DFT results

When a Zn atom (bonded to 4 O; 3.40 Å from the defect) at interstitial H (charge -1; as H on metal; nearest metals Zn at 1.6 Å, Zn at 1.9 Å, In at 2.5 Å, Zn at 2.7 Å and In at 2.8 Å) in amorphous InGaZnO4 generated with a cooling rate of 3 K/ps is calculated with r2SCAN (remark: not checked against measurements; a learned potential made the glass; usually not the lowest form at this charge; includes a lasting rearrangement of the glass; without the cell's charged background, about 0.2 eV higher per unit of positive charge; with the core hole its sign may differ), the initial-state Zn 1s binding-energy shift (relative to its element's mean in the defect-free film) is 0.05 eV and the initial-state Zn 1s binding-energy shift (relative to the same atom without the defect) is -0.13 eV.